Calculated properties

Crystal; Space group; Functional; Formation energy per atom [eV/atom]
ThTeI2; C2/m; r2SCAN+D4; -1.42
MnRhIr; P4/mmm; r²SCAN; -0.30